Simulation summary

According to r²SCAN, Au5Al in P4/mmm (-0.8% biaxial strain in the (001) plane) has a lattice parameter along the a axis of 3.456 angstrom, a lattice constant c of 8.566 angstrom, a crystallographic density D_x of 16.42 g/cm^3, an average nearest-neighbor distance ⟨d_NN⟩ of 2.771 angstrom, a smallest first-neighbour distance of gold of 2.693 angstrom and a longest Au–neighbour distance in the first coordination sphere of 3.456 angstrom.
According to SevenNet-l3i5 (machine-learned potential), CdLaCa in I4mm (remark: doubtful: it relaxed to a cell whose proportions differ from the given one's by over 8%) has an elastic stiffness constant C44 of 18.96 GPa, a Voigt-Reuss-Hill Poisson ratio ν_VRH of 0.317, a longitudinal wave velocity of the polycrystalline aggregate of 3.127 km/s, a S-wave velocity of the polycrystalline material of 1.619 km/s and a Debye characteristic temperature from elastic data of 168.4 K.